At the GGA-PBE level, a neutral vacant rhenium site (site 3 of 3) in B3Re7 [P63mc, hexagonal] (40 atoms per supercell) shows an electronic density of states near the Fermi level (within about 0.4 eV) of 0.538 states/eV per atom.
According to GGA-PBEsol, neutral hydrogen at an interstitial site in ordered Mg1.5Zn0.5In [P-62m, hexagonal] (36 atoms per supercell) has an electronic density of states near the Fermi level (within about 0.4 eV) of 0.395 states/eV per atom.
According to revTPSS, GeSi3TaW [P4mm, tetragonal] has an electronic density of states near the Fermi level (within about 0.4 eV) of 0.234 states/eV per atom.
At the GGA-PBE level, a neutral vacant arsenic site in AsGa3Sb2 [P3m1, trigonal] (24 atoms per supercell) (remark: doubtful) shows an electronic density of states near the Fermi level (within about 0.4 eV) of 0.172 states/eV per atom.
According to RPBE, Al4CoRu [R-3m, rhombohedral] has an electronic density of states near the Fermi level (within about 0.4 eV) of 0.528 states/eV per atom.
According to optB86b-vdW, AlIn2GaTe3Se [Immm] has an electronic density of states near the Fermi level (within about 0.4 eV) of 0.387 states/eV per atom.
At the GGA-PBEsol level, a chlorine atom occupying a nitrogen lattice site in ordered W0.5Mo0.5N [P63/mmc, hexagonal] (sublattice concentration 1/16) shows an electronic density of states near the Fermi level (within about 0.4 eV) of 0.463 states/eV per atom.
At the r²SCAN level, Zn substituting for Al (12-fold site) in Y3Ti3Al2C2 [Cmm2] (1 in 6) shows an electronic density of states near the Fermi level (within about 0.4 eV) of 0.618 states/eV per atom.